DFT results

Task: estimate the r2SCAN result for TbCuTe$_{2}$ in P3m1.
Answer: mass density 7.02 g/cm3 and energy relative to the most stable decomposition products 26 meV/atom

Task: estimate the r2SCAN result for Ca$_{5}$Hg$_{3}$ in I4/mcm.
Answer: mass density 5.43 g/cm3, energy relative to the most stable decomposition products 8 meV/atom, cohesive energy 1.96 eV per atom and DOS at the Fermi level 0.80 per eV per atom